Computed values

FeRh4AuGa2 [P4/mmm], neutral Rh-on-Ga antisite (RhGa) (next to 4 Fe and 8 Rh), pure-element reservoirs, 32-atom supercell
functional: DFT-PBEsol
defect formation energy: 2.04 eV

Pt9Sn2Sb [P4/mmm], neutral Sn self-interstitial (Sn_i), pure-element reservoirs, 24-atom supercell
functional: DFT-PBEsol
defect formation energy: 8.31 eV

MoRuIrO6 [P3m1], neutral H in an interstitial position (H_i), pure-element reservoirs, 36-atom supercell
functional: DFT-r2SCAN
remark: doubtful
defect formation energy: 0.82 eV

WMo3S3Te5 [Pm], neutral S vacancy (site 2 of 3), 24-atom cell, from the pure elements
functional: DFT (LDA)
remark: doubtful: it includes the strain energy of another functional's geometry
defect formation energy: 3.74 eV

LaRhCuZn [R3m], neutral vacant Cu site (VCu), pure-element reservoirs, 32-atom supercell
functional: DFT-r2SCAN
defect formation energy: 0.44 eV

Mo4SSe3Te4 [P1], neutral vacant Te site (VTe) (site 4 of 4), pure-element reservoirs, 24-atom supercell
functional: SCAN+rVV10
remark: doubtful: it includes the strain energy of another functional's geometry
defect formation energy: 2.30 eV

Sc5Sb4Se [Immm], neutral Sc self-interstitial (Sc_i), pure-element reservoirs, 30-atom supercell
functional: DFT-HSE06
remark: doubtful: it includes the strain energy of another functional's geometry
defect formation energy: 3.18 eV

Sr3IrO6 [P21/c], neutral vacant O site (VO) (site 1 of 3), pure-element reservoirs, 40-atom supercell
functional: DFT-HSE06
remark: not the ground state; doubtful: it includes the strain energy of another functional's geometry
defect formation energy: 2.81 eV